First-principles data

* ordered Mg₀.₅Zn₀.₅O in R-3m: LDA energy difference ΔE with respect to the Cm phase -7.59 meV atom⁻¹
* Bi₂Te in P-3m1, +1.5% biaxial (0001) strain at constant perpendicular cell length: PBE+D3 energy relative to the unstrained structure 4.050 meV atom⁻¹, average in-plane stress (tensile positive) 1.241 GPa